DFT results

At the hybrid DFT (HSE06) level, Pd4Mo [R-3m] (remark: doubtful: it includes the strain energy of another functional's geometry) shows a formation enthalpy of 0.02 eV per atom.

According to DFT (r2SCAN), orthorhombic In₃GaP₃As [Amm2] has a volume of 25.0 Å^3/atom.

According to DFT (LDA), rhombohedral Ba-Mg-Au compound BaMgAu₂ [R-3m] has a formation enthalpy of -0.67 eV per atom.

According to DFT (r2SCAN), hexagonal NaAlAsH [P6₃mc] (-1% uniaxial strain along [11-20]) has a volume of 18.5 Å^3/atom.

At the PET-OMat-S (machine-learned potential) level, NaPbSeCl [R3m] shows a bulk modulus of 25 GPa.

According to DFT (r2SCAN), monoclinic barium yttrium lutetium oxide (Ba₄Y₃LuO₁₀) [Cm] has a lowest q = 0 optical phonon frequency ν_opt (minus sign if imaginary) of 63.85 cm⁻¹, an average ε_∞ of 3.726 and a n_∞ (orientational average) of 1.930.

At the DFT-PBEsol level, rhombohedral CsYSTe [R3m] shows a lowest q = 0 optical phonon frequency ν_opt (minus sign if imaginary) of 55.97 cm⁻¹, an average ε_∞ of 6.403, a n_∞ (orientational average) of 2.530 and an optical anisotropy Δn (n_e − n_o) of -0.328.

When BiAsO4 (I41/a) is measured, the density is 7.64 g/cm³ (tetrarooseveltite, scheelite type, from X-ray cell) and a = 5.08, c = 11.7 Å (tetragonal). According to hybrid DFT (HSE06), beta-bismuth arsenate has a D_calc of 7.627 g/cc, a ⟨d_NN⟩ of 1.816 Å, an a-axis lattice constant of 5.092 Å, a c-axis length of 11.69 Å and a mean distance between the bismuth site and the 8 closest atoms of 2.463 Å.